Simulation summary

Formula; Symmetry; Case; Method; Remark; Result; lab value
GeSiTi₂; P6̄m2, hexagonal; -; GGA-PBEsol; -; lowest optical-branch frequency at the BZ center (negative for an imaginary mode) 180.2 cm⁻¹; -
SSeSr₂; P4/mmm, tetragonal; (1 1 0) facet, 12.4 Å thick layer; LDA; doubtful: it includes the strain energy of another functional's geometry; surface energy γ 0.55 J m-2; -
NiTi; P2₁/m, monoclinic; (0 1 0) facet, 8.0 Å thick layer; r2SCAN+rVV10; -; WF 4.41 eV; -
I₆PbSn; R3, rhombohedral; -; PBE+D3; -; electron effective mass 1.09 m_e; -
BiSbTe3; -; neutral Te-on-Bi antisite in a sheet, 20-atom cell; r²SCAN; doubtful; WF 4.87 eV; -
Cu₃InO₂; R3̄m, rhombohedral; (0001) facet, 13.0 Å thick layer; GGA-PBEsol; -; EA 4.05 eV; -
AlGa₂In₃Se₆; Cm, monoclinic; -; PBE+D3(BJ); -; compression modulus 30 GPa; -
Cs₂GeI₆Pb; P4/m, tetragonal; -; GGA-PBEsol; doubtful: it includes the strain energy of another functional's geometry; E_form -1.08 eV atom⁻¹; -
GaB3As3Sb; Pmm2; Sn substituting for B (site 2 of 3), 1 in 12; PW91; doubtful: it includes the strain energy of another functional's geometry; substitutional energy 1.41 eV; -
HfS₄Sn; Imma, orthorhombic; (1 1 0) facet, 5.1 Å thick layer; rev-vdW-DF2; -; ionisation energy 6.11 eV; -
TiPtSTe3; Pm; sheet, 1 layer; r2SCAN+rVV10; -; electronic DOS in a window of about ±0.2 eV centered on the Fermi energy 0.221 states/eV per atom; -
SnSiO4; C2221; -; HSE06@PBE; -; calculated energy band gap 4.93 eV; -
TiVGe4; F222; (110) surface, 6.4 Å film; GGA-PBEsol; -; surface energy γ 1.46 J m-2; -
BaTiO3; Amm2; Ni substituting for Ti, under +1% of biaxial strain in the (001) plane, 16.7% Ni; HSE06; doubtful; calculated widest gap in the density of states around EF 1.573 eV; undoped BaTiO3 (tetragonal, P4mm): band gap = 3.3 eV
MnRb₂S₂; Ibam, orthorhombic; Ba_Rb defect, with 25% barium; r²SCAN; -; "M_tot per cell 9 μ_B; largest local magnetic moment (spin contribution) 4.014 μ_B"; -
HLi₄P; I4₁/a, tetragonal; (0 0 1) facet, 6.0 Å thick layer; PET-OMat-S+D3(BJ) (machine-learned potential); -; surface energy γ 0.93 J m-2; -
InGaZnO₄ (IGZO); R3m, rhombohedral; v_O (q = 0) defect (next to 3 Ga), 28-atom supercell, elemental reference states; PBE+D3; doubtful: it includes the strain energy of another functional's geometry; ΔEf 4.01 eV; -
L11 PdPt; -; (112̄0) facet, 9.6 Å thick layer; GGA-PBEsol; -; "average nearest-neighbor distance 2.669 Å; film thickness (nucleus to nucleus) 8.205 Å; minimum distance between any two atoms 2.620 Å"; -
AlIn₂NSb₂; I4̄m2, tetragonal; (1 0 0) facet, 4.1 Å thick layer; r²SCAN; -; electronic DOS in a window of about ±0.2 eV centered on the Fermi energy 0.180 states/eV per atom; -
GeSiO4; I-4; neutral Si vacancy, 30-atom cell, from the pure elements; GGA-PBE; -; ΔEf 11.88 eV; -
AuCu; P6̄m2, hexagonal; (112̄0) facet, 8.6 Å thick layer; EAM (force field); -; surface energy γ 1.64 J m-2; -
β-lithium phosphate; -; Sn_P defect, sublattice concentration 1/4; r²SCAN; -; "M_tot per cell 1 μ_B; largest local magnetic moment (spin contribution) 0.151 μ_B"; -
AlInMgO₄; R3m, rhombohedral; -; GGA-PBE; -; hole eff. mass (directional harmonic avg.) 2.563 m_e; -
Au₂KRb; Fm3̄m, cubic; (1 1 0) facet, 5.8 Å thick layer; r2SCAN+rVV10; -; ionisation energy 3.66 eV; -